Within HSE06-D3(BJ)//r²SCAN+rVV10, the reaction N-GaEt2* + NH3 + NH3 → N-GaEt(NH2)* + C2H6 + NH3 (co-reactant's ligand exchange; following N-H* + GaEt3 → N-GaEt2* + C2H6; the grafted Ga is bonded to one N and one NH2 of the surface) on β-Si3N4(0001) with 6.0 NH2 and 6.0 NH per nm² (1.50 nm² cell) is found to have a theoretical thin-slab band gap including surface states before the reaction of 4.34 eV, an E_HOMO − E_vac of the slab before the reaction step of -5.21 eV, a slab LUMO energy relative to vacuum before the reaction step of -0.87 eV and a theoretical HOMO–LUMO gap of the thin slab at the TS (including surface states) of 3.74 eV.
the decomposition of surface-bound CH₃OH to surface-bound CH₃O and H on Mo(321) with 3.0 coadsorbed (CH₃)₃CN per nm² (in-plane cell area 1.67 nm²) was studied in rev-vdW-DF2 (remark: this method missed its lab check on clean surfaces' barriers; the layer has a lower arrangement that the search missed; the search may have missed a lower arrangement of the layer; the clean surface's cell may differ in width), where its transition-state destabilization relative to the clean surface, both energies referenced to the gas (positive = less stable) equals 0.20 eV.
A surface Cl atom (bonded to Al of the adsorbate; 2.7 Å above the adsorbate-free surface's top heavy atom) beside reacted AlHMe2 (split into CH4AlCl (with Cl from the slab, on Cl) and CH3 (on Si)) on Si(100)-(2×1), with one Cl on each dimer atom (coverage 0.85 per nm²) was studied in PBEsol ΔSCF on r²SCAN+rVV10 geometries (remark: its lab check passed, but had no case like this; other products may be lower), where its Cl 2p3/2 core ionization energy (relative to the vacuum level of the surface with no adsorbate, calibrated using one experimental peak) equals 203.85 eV.
Within DFT (r2SCAN), an O atom (bonded to 3 In and 1 Zn; 3.04 Å from the defect) at an O vacancy holding two H (charge +2; as one H on metal and a hydroxyl; the missing O was bonded to 2 In and 1 Zn; nearest metals Zn at 1.9 Å, In at 2.3 Å, In at 2.5 Å, Zn at 2.7 Å and In at 3.4 Å) in In-Zn-O in the amorphous phase (In:Zn at. ratio 5:1) (remark: such values missed their lab check; a learned potential made the glass) is found to have a ¹⁷O C_Q of 2.85 MHz and an electric field gradient asymmetry parameter of 0.43.
Within binary-encounter-Bethe (BEB) theory on Hartree-Fock orbitals with an ωB97M-V threshold, gaseous Zn(SiCl3)Cl (name: chloro(trichlorosilyl)zinc) (remark: this method missed its lab check) is found to have a maximum total EI cross section of 16.9 Å².
Within HISS, an As dangling bond (backed by one Al, one Ga and one In) with added Br near the interface of Al2O3 on As-terminated In0.5Ga0.5As(001) (0.8 Å into the In0.5Ga0.5As from interface 2, the lower As-terminated (001) face of In0.5Ga0.5As against Al2O3) (remark: one site in one model; shallow levels aren't counted; a lower structure may be missing; the passivant doesn't stay bonded at the defect; the defect moves or rebonds away from this site) is found to have a sole stable charge state within the In₀.₅Ga₀.₅As band gap of -1 e.
The reaction SiF4(g) → SiF3* + F* (dissociative adsorption; SiF3 goes to the Ge rest atom and F to the Ge adatom) at an adatom and the nearest rest atom (bare Ge and bare Ge) on clean Ge(111)-2×2 adatom surface (A = 1.66 nm² per surface cell) was studied in RPBE//r²SCAN+rVV10 (remark: r2SCAN+rVV10 missed its lab check on barriers; a higher saddle may lie on the way), where its surface reaction barrier from the adsorbed reactant, E_act equals 0.97 eV, its transition-state energy relative to the separated reactants equals 1.10 eV, its reverse barrier height Eb,rev equals 0.69 eV and its energetic span of the reaction path (largest rise from any state to a later one) equals 1.10 eV.
Within DFT (r2SCAN), an O atom (bonded to 2 Ga and 1 Zn; 3.37 Å from the defect) at interstitial H (charge +1; as a hydroxyl; nearest metals Zn at 2.3 Å, Ga at 2.6 Å, Ga at 2.6 Å, Zn at 2.6 Å and Zn at 2.7 Å) in Ga-Zn-O in the amorphous phase (Ga:Zn at. ratio 1:1) (remark: such values missed their lab check; a learned potential made the glass) is found to have a ¹⁷O C_Q of 4.49 MHz and an electric field gradient asymmetry parameter of 0.61.
Si-C bond oxidation of Si(OH)F₂-CH₂SiH₃ (cluster model for SiC or SiCO) by aqueous H₂O₂/F⁻ (microsolvated by 3 additional waters, 1 M etchant with its components preassociated, oxidation via a stepwise route) was studied in LC-ωPBE-D3(BJ)/SMD//B3LYP-D4 (remark: this method missed its lab check), where its effective activation Gibbs energy at 25 °C (maximum rise above the lowest preceding minimum, reactants included) equals 147.3 kJ/mol and its base-10 logarithm of the per-bond Eyring rate in s⁻¹ at 25 °C and a pre-associated etchant concentration of 1 mol L⁻¹ equals -13.0.
Within PBE0-D3(BJ) on r²SCAN+rVV10 geometries, one N2 molecule in amorphous TiO2 (at one cell's bottleneck, in a ring of 6 Ti and 6 O atoms, centred 1.52 Å from the nearest atom of the undisturbed glass, closest contact N to Ti 2.09 Å) (remark: not checked against measurements; a learned potential made the glass; bonds of the glass change; one of the path's saddles is unconfirmed, so the barrier may be too low; a lower path may be missing) is found to have a permeation activation energy EP (maximum along the most favorable pathway through the glass, measured from the free gas) of 4.21 eV and a diffusion activation energy ED (maximum along the most favourable pathway through the glass, measured from the most stable site) of 2.83 eV.
Within DFT (r2SCAN), the lithium fluoride (210) surface in Fm3̄m (16.1 Å thick slab, relaxed (1×1) surface cell, cleaved between planes 0.89 Å apart, both surfaces terminated by Li and F, F atom 0.95 Å below the topmost atom) is found to have a vertical shift from the bulk lattice site (positive towards the vacuum) of -0.05 Å, a magnitude of the lateral shift from the unrelaxed bulk position of 0.01 Å, a Bader charge of -0.91 e and a closest F-Li contact of 1.834 Å.
Zn₂SnO₄ (P₄₁₂₂) with Ce at 3.1×10²¹ cm⁻³ on 12.5% of Zn sites (periodic array of neutral dopants, site beside 4 O, at the undoped r2SCAN lattice, site symmetry 2) was studied in DFT (r2SCAN) (remark: not checked against measurements), where its avg. NN bond length at the Ce atom equals 2.190 Å, its length of the shortest bond to cerium equals 2.171 Å, its longest first-neighbour distance around the cerium atom equals 2.209 Å, its Ce off-center displacement equals 0.03 Å, its total moment μ_tot per dopant equals 1.03 μB and its mean radius R1 of the replaced atom's first coordination shell in the dopant-free host equals 1.994 Å.
An O atom (bonded to 3 In and 1 Zn; 3.28 Å from the defect) at interstitial H (charge +1; as a hydroxyl; nearest metals Zn at 2.4 Å, In at 2.6 Å, In at 2.8 Å, In at 2.9 Å and In at 3.0 Å) in In-Zn-O in the amorphous phase (In:Zn at. ratio 2:1) was studied in HSE06 on r²SCAN geometries (remark: such values missed their lab check; a learned potential made the glass; the structure isn't a minimum in HSE06), where its ¹⁷O C_Q equals 3.49 MHz.
The Zn vacancy next to a N-for-O substitution in wurtzite zinc oxide (total magnetization (μB): 1 for q = 0, 2 for q = -1, metastable minimum for q = 0) was studied in DD-r²SCAN (remark: one charge is never the lowest (negative U); may be a broken-symmetry spin state), where its ε(1-/0) − Ev equals 1.24 eV and its Ec − ε(1-/0) equals 2.11 eV.
A surface In atom (bonded to 5 O, and to N of the adsorbate; 1.0 Å below the adsorbate-free surface's top heavy atom; one of 2 alike) beside intact adsorbed SiMe2(NMe2)2 on bare (111) surface of cubic bixbyite In₂O₃ (at a coverage of 0.56/nm²) was studied in HSE06 ΔSCF on r²SCAN+rVV10 geometries (remark: its lab check passed, but had no case like this), where its ΔBE(In 3d5/2) vs. the substrate peak equals 0.11 eV.
the reaction AlH3(N(CH3)3)* → AlH2(N(CH3)3)* + H* on Ir(111) precovered with 2.5 Me-amd per nm² (1.61 nm² cell, Me-amd: N,N'-dimethylacetamidinate) was studied in optB88-vdW//rev-vdW-DF2 (remark: the same calculation in rev-vdW-DF2 missed its lab check on clean surfaces' barriers; the clean surface's cell may differ in width), where its transition-state destabilization relative to the clean surface, both energies referenced to the gas (positive = less stable) equals 1.17 eV.
An ordered monolayer of the phosphonic acid C12H27O3P (R-PO(OH)2 → RPO3H* + ½ H2, R = dodecyl) on bare WC(0001), ending in W (4.55 molecules/nm², 1 per cell) was studied in r²SCAN+rVV10 on rev-vdW-DF2 geometries (remark: this kind of calculation missed its lab check; such changes were mostly too negative), where its work function change upon coating equals -3.05 eV.
a (100)-oriented tetragonal HfO₂ film (P42/nmc) sandwiched between short-circuited tantalum-terminated TaN(111) electrodes (8 cation planes, film clamped to the polar phase's lattice, pseudocubic indices, fourfold axis in-plane along the polar phase's long axis, rock-salt TaN strained to the film, abrupt single-domain model) was studied in r²SCAN+rVV10 (remark: the same calculation in HSE06 missed its lab check; an electrode reconstructed), where its ΦBn averaged over both interfaces equals 0.88 eV and its valence band offset to the electrode Fermi level, averaged over both interfaces equals 4.33 eV.
Al on Ga's site near the interface of amorphous Al2O3 on amorphous InGaZnO4 (2.2 Å into the amorphous InGaZnO4 from interface 1, at a site bonded to 5 O, Fermi level at the VBM of amorphous InGaZnO4, against fcc Al and α-Ga) was studied in HISS (remark: one site in one model; a hybrid's energy for a metal is a doubtful reference; not checked against measurements), where its E_form(q = 0) equals -3.06 eV.
Within DFT (r2SCAN), the O vacancy next to an Y-for-La substitution in hexagonal lanthanum oxide (charge -2, on the O site with 6 La at 2.73 Å, atom: Y with 5 O at 2.22 to 2.53 Å, part of the defect) (remark: leaves out electrons in basins with no nucleus) is found to have an Y Bader charge q (ground state) of 1.94 e.
gaseous YCl3(NMe3) (name: trichloro(trimethylamine)yttrium) was studied in ωB97M-V//ωB97X-D3(BJ), where its Y 5s character of the excess-electron orbital in the relaxed anion equals 45 %, its Y 4d character of the excess-electron orbital in the relaxed anion equals 24 %, its portion of the geometry-optimised anion's extra-electron orbital falling outside the shells occupied in the free atoms equals 24 % and its root-mean-square radius of the excess electron's orbital at the optimized anion geometry equals 2.5 Å.
A Zn atom (bonded to 4 O at 1.91 to 2.00 Å) (the higher in coupling of 2 such) in amorphous In-Ga-Zn oxide (In:Ga:Zn = 2:1:2) (defect-free, quenched sample 5) was studied in r²SCAN with semicore states (remark: such values missed their lab check; a learned potential made the glass), where its nuclear quadrupole coupling constant C_Q of ⁶⁷Zn equals -19.6 MHz.
Within optB88-vdW//rev-vdW-DF2, CH₃CHI/Ru(0001) precovered with p-cymene at a density of 0.6 nm⁻² (1.59 nm² cell, cymene: p-cymene) (remark: the same calculation in rev-vdW-DF2 missed its lab check on clean surfaces; the clean surface's cell may differ in width) is found to have a ΔE_ads relative to the clean surface (positive = weaker adsorption) of -0.06 eV.
GaN(101̄0) terminated with one F per top Ga and one H per top N, after adsorption of 2.0 HF per nm² (surface area of 0.99 nm² per cell) was studied in r²SCAN+rVV10 (remark: from a provisional projection), where its mean F-H ICOHP for added fluorine bonded to 1 H equals -9.22 eV and its mean BO(F–H) by ICOBI, added F bonded to 1 H equals 0.65.
Within DFT-PBEsol, layered hexagonal (held flat) AlN with Ca on 16.7% of the cation sites and Zr on 16.7% of the cation sites (clamped to the wurtzite phase's (0001) plane at 0% biaxial strain, one quasi-random Al32Ca8Zr8N48 cell) (remark: not checked against measurements) is found to have an energy above the wurtzite film of 264.2 meV per formula unit.
a parallel bilayer of GaSe-type AlS on HfS2 sliding from AbC AbbA to AbC BccB stacking (stacking notation starts at the bottom, capitals mark anions, common in-plane lattice imposed on the layers) was studied in r²SCAN+rVV10 (remark: not checked against measurements), where its lattice const. equals 3.590 Å, its biaxial strain Δa/a0 of the HfS₂ sheet equals -1.02 %, its biaxial strain of the GaSe-type AlS layer equals 0.93 %, its shift in the vacuum electrostatic potential step, Δ(V_above − V_below) equals -46.3 mV, its switchable 2D polarization (half the absolute change in out-of-plane dipole moment per unit area) equals 0.205 pC/m and its interlayer binding energy (in AbC AbbA stacking) equals 16.06 meV/Å².
a freestanding (001)-oriented tetragonal ZrO₂ (P42/nmc) thin film with a thickness of 6 cation layers (indices referred to a 3.6 × 3.6 × 5.2 Å cell, in-plane lattice parameters optimized, as-cut areas used, clean surfaces) was studied in HSE06 on r²SCAN+rVV10 geometries (remark: not checked against measurements; the film left that phase as it relaxed, and what it became depends on the search), where its surface excess energy per unit area relative to the parent crystal, averaged over both sides equals 0.669 J/m² and its ΔE_tot w.r.t. the bulk P21/c phase equals 275.1 meV per cation.
Within LAK on r²SCAN geometries, an O atom (bonded to 3 In and 1 Zn at 1.98 to 2.33 Å) in amorphous In-Ga-Zn oxide (In:Ga:Zn = 2:3:1) (defect-free, quenched sample 8) (remark: such values missed their lab check; a learned potential made the glass) is found to have a ¹⁷O C_Q of 2.91 MHz.
Interstitial P in beta-Ga2O3 in C2/m (charge +5, no free-carrier scattering, 1e20 defects/cm³) was studied in r²SCAN + T-matrix and Boltzmann transport (remark: this method missed its lab check on dopants that give free carriers; the defect's scattering is probably a little low; rough, as a distortion around the defect is nearly unstable), where its mean phonon-defect scattering rate τ⁻¹ at 1.5 THz from the force-constant perturbation VK alone equals 100 ns⁻¹, its mean phonon-defect scattering rate τ⁻¹ at 2 THz from the force-constant perturbation VK alone equals 170 ns⁻¹, its mean phonon-defect scattering rate τ⁻¹ at 3 THz from the force-constant perturbation VK alone equals 370 ns⁻¹, its mean phonon-defect scattering rate τ⁻¹ at 4 THz from the force-constant perturbation VK alone equals 260 ns⁻¹ and its mean phonon-defect scattering rate τ⁻¹ at 6 THz from the force-constant perturbation VK alone equals 250 ns⁻¹.
An O atom (neighbours Ga at 1.86 Å (which has 4 O), Ga at 1.87 Å (4 O), Zn at 1.96 Å (4 O)) in Ga-Zn-O in the amorphous phase (Ga:Zn at. ratio 1:2) (pristine, quenched model 5, 1 eV broadening, energies calibrated against the measured ZnO peak) was studied in LAK with a full core hole on r²SCAN geometries (remark: not checked against measurements; a learned potential made the glass), where its absolute height of the 1st of 2 peaks in the oxygen K-edge absorption spectrum equals 1.01 Mb and its O K-edge XANES peak height (absolute cross section, 2nd of 2 peaks) equals 1.07 Mb.
Within DFT (r2SCAN), an O self-interstitial next to a Hf-for-Y substitution in bixbyite yttrium oxide (charge +1, C1 symmetry, local vibrational mode: the only one, mainly a stretch of O-O) is found to have a mode kinetic energy fraction on O at 1.48 Å from the defect's O of 0.52, a fraction of the mode's kinetic energy localized on the defect's O atom of 0.47 and an angle between ⟨110⟩ and the displacement of the defect O atom of 5 °.
Within DFT (r2SCAN), antisite N on the B sublattice in c-boron nitride (total magnetization (μB): 1 for q = -1, 0 for q = -2, metastable minimum for q = -1) is found to have a generalised configuration coordinate offset ΔQ between the -1 and -2 charge states of 0.94 amu^½ Å and a largest atom displacement on changing charge state, -1/-2 of 0.16 Å.